First-principles data

- monoclinic hafnium oxide [P21/c], vacancy–Al defect pair (V_O–Al_Hf), charge -1, on the O site with 4 Hf at 2.14 to 2.25 Å, atom: Hf with 6 O at 2.06 to 2.24 Å, 2.1 Å from the defect: r²SCAN ΔSCF (remark: such values missed their lab check, which had only other elements; the frozen core may make Hf's shifts 10 to 20% too large) binding-energy shift of the Hf 4f photoemission peak from its position in the defect-free material -0.98 eV, initial-state contribution to the Hf 4f core-level shift relative to the perfect crystal -0.54 eV, final-state term of the Hf 4f CLS (referenced to the defect-free bulk) -0.44 eV
- HfZrO4 [Pc], Si on Hf's site next to a vacancy of O, polar orthorhombic phase, Hf and Zr in alternate (001) planes, charge 0, on the O site with 2 Hf at 2.04 to 2.13 Å and 1 Zr at 2.17 Å, atom: Hf with 6 O at 2.01 to 2.26 Å and 1 Si at 2.92 Å, 2.2 Å from the defect: r²SCAN ΔSCF (remark: such values missed their lab check, which had only other elements; the frozen core may make Hf's shifts 10 to 20% too large) binding-energy shift of the Hf 4f photoemission peak from its position in the defect-free material 0.00 eV, initial-state contribution to the Hf 4f core-level shift relative to the perfect crystal 0.15 eV, final-state term of the Hf 4f CLS (referenced to the defect-free bulk) -0.15 eV
- TiN(001)/monoclinic HfO2(010)/TiN(001) capacitor with excess oxygen (7.5 atoms/nm²), Hf atom (bonded to 7 O at 2.01 to 2.23 Å; 3.4 Å from the defect's centre; 3.7 Å into the monoclinic HfO2(010) from the electrode's outer plane) at La on Hf's site (3.0 Å into the monoclinic HfO2(010) from the electrode's outer plane) in a stack: LAK ΔSCF on r²SCAN geometries (remark: atoms' shifts narrowly missed their lab check; one small model of the interface; includes a wider rearrangement of the stack; the shift's zero is unsure by a few tenths of an eV; the frozen core made Hf's shifts 21% too large in test molecules) ΔEB(Hf 4f) with respect to the mean EB 3 to 5.5 Å from the metal in monoclinic HfO2(010) without the defect -0.83 eV
- orthorhombic Hf0.5Zr0.5O2(100) on amorphous SiO2, Hf atom (bonded to 8 O at 2.07 to 2.51 Å; 1.1 Å into the orthorhombic Hf0.5Zr0.5O2 from the interface) in a stack: r²SCAN ΔSCF on HSE06 geometries (remark: atoms' shifts narrowly missed their lab check; one small model of the interface; the alloy is an ordered stand-in; the frozen core made Hf's shifts 21% too large in test molecules) ΔBE(Hf 4f) vs. the o-Hf0.5Zr0.5O2 interior mean 0.39 eV
- m-HfO2(001) on a-SiO2, Hf atom (bonded to 5 O at 2.04 to 2.17 Å and 1 Si at 2.79 Å; 2.1 Å from the defect's centre; 1.2 Å into the monoclinic HfO2 from the interface) at an O vacancy (charge 0; 0.5 Å into the monoclinic HfO2 from the interface) in a stack: PBEsol ΔSCF on HSE06 geometries (remark: atoms' shifts narrowly missed their lab check; one small model of the interface; the frozen core made Hf's shifts 21% too large in test molecules) defect-induced shift in the Hf 4f binding energy of the same atom -0.35 eV, Hf 4f ΔBE, initial-state part (with defect minus without, same atom) -0.14 eV, ΔEB^final(Hf 4f), screening term only, vs. the same atom without the defect -0.21 eV
- amorphous HfO2 on amorphous Al2O3, Hf atom (bonded to 4 O at 1.94 to 2.11 Å; 2.0 Å from the defect's centre; 0.7 Å into the amorphous HfO2 from the interface) at an O vacancy (charge 0; 1.0 Å into the amorphous Al2O3 from the interface) in a stack: HSE06 ΔSCF (remark: atoms' shifts narrowly missed their lab check; one small model of the interface; the frozen core made Hf's shifts 21% too large in test molecules) Hf 4f BE shift (reference: mean peak position inside the amorphous HfO2, defect absent) -0.53 eV